Bi3Te4 (R-3m)
functional: v2-sregTM
remark: doubtful
density of states within about 0.2 eV of the Fermi level: 0.472 states/eV per atom

TiNi6Ge (P4/mmm), neutral Ge-on-Ti antisite, 32-atom cell, from the pure elements
functional: MACE-MPA-0 (machine-learned potential)
formation energy: 1.0 eV

Ba₂NbO₆Tl (I4/m), magnesium dopant on a thallium site, 1 out of 4
functional: N12
remark: doubtful: the moment doesn't fit the electron count, so bands are partly filled on this k-mesh
calculated widest gap near the Fermi level: 2.248 eV
calculated gap between filled and empty levels: 0.000 eV

Ga₂PoSe₄ (I4/m)
functional: PBEsol
volume: 26 Å³/atom

rhenium ditelluride(001) slab (Pa-3), film 6.5 angstroms in thickness
functional: r2SCAN
density of states within about 0.2 eV of the Fermi level: 0.554 states/eV per atom

Cl₅Cs₂Ni (I4mm)
functional: Hartree-Fock
calculated widest gap near the Fermi level: 6.256 eV
calculated gap between filled and empty levels: 6.256 eV

Ag₂Au₄CdLi₂ (C2/m)
functional: optPBE-vdW
remark: doubtful: it includes the strain energy of another functional's geometry
formation energy: -0.3 eV/atom

CoGa₃Y₄ (Pmm2)
functional: LDA
density of states within about 0.4 eV of the Fermi level: 0.991 states/eV per atom